Computed values

With HSE06, we obtain for the tetragonal CdGeAs$_2$(101)/tetragonal AgGaSe$_2$(101) heterojunction, lattice match 2 (remark: this method missed its lab check) a valence offset (film less substrate) of 0.43 eV. With r2SCAN+rVV10 with HSE06 band edges, we obtain for the hexagonal CdS(10$\bar{1}$0)/hexagonal InN(0001)A heterojunction a valence offset (film less substrate) of -0.57 eV and a conduction offset (film less substrate) of 0.94 eV. Calculations on the chalcopyrite MgGeAs$_2$(001)/tetragonal CdSnP$_2$(100) heterojunction, lattice match 3 with r2SCAN+rVV10 with HSE06 band edges (remark: not checked against measurements) yield a valence offset (film less substrate) of 0.19 eV. With HSE06, we obtain for the tetragonal CdSnAs$_2$(100)/chalcopyrite MgGeAs$_2$(001) heterojunction (remark: not checked against measurements) a valence offset (film less substrate) of 0.24 eV.